Li2LaO2(OH) [P21/m] by r²SCAN → net moment 0.0 μB per atom
Li₂O₂ [No. 64] by r²SCAN → net moment 0.0 μB per atom
CaMg5Sb2As2 [P-3m1] by r2SCAN+rVV10 → net moment 0.0 μB per atom
Be(BF₄)F [No. 24] by r2SCAN+rVV10 → net moment 0.0 μB per atom
Li₂LaIn [No. 225] by r²SCAN → net moment 0.0 μB per atom
Mg₃SbN [No. 221] by r2SCAN+rVV10 → net moment 0.0 μB per atom
GeTe [No. 166] by r2SCAN+rVV10 → net moment 0.0 μB per atom
CaGaN [No. 129] by HSE06 → net moment 0.0 μB per atom
MgNiF₆ [No. 148] by r²SCAN → net moment 0.0 μB per atom
LiAl(CN₂)₂ [No. 58] by r2SCAN+D4 → net moment 0.0 μB per atom
Zn₂Sn₂SbP₃ [No. 25] by r2SCAN+rVV10 → net moment 0.0 μB per atom
NbTc₂Ge [No. 194] by r²SCAN → net moment 0.0 μB per atom
AgCuI₂ [No. 115] by HSE06 → net moment 0.0 μB per atom
Pd₃C₂O₂ [No. 162] by r2SCAN+rVV10 → net moment 0.0 μB per atom
Pd₂Cu₂Zn₃Sn [No. 69] by PBEsol → net moment 0.0 μB per atom
NiAs-type RhTe by PBEsol → net moment 0.0 μB per atom
SrPbSb₂ [No. 123] by PBEsol → net moment 0.0 μB per atom
Rh₃In₂S₂ [No. 166] by r²SCAN → net moment 0.0 μB per atom
MgZn2N2 [P-3m1] by r²SCAN → net moment 0.0 μB per atom
Ca₂PtCuP₂ [No. 187] by r2SCAN+rVV10 → net moment 0.0 μB per atom
rhombohedral Sb2Se3 [R-3m] by r2SCAN+rVV10 → net moment 0.0 μB per atom
InMo₆S₈ [No. 148] by r2SCAN+rVV10 → net moment 0.0 μB per atom
ZnBr₃Cl [No. 15] by r2SCAN+rVV10 → net moment 0.0 μB per atom
Li₄SrAs₂ [No. 166] by r2SCAN+rVV10 → net moment 0.0 μB per atom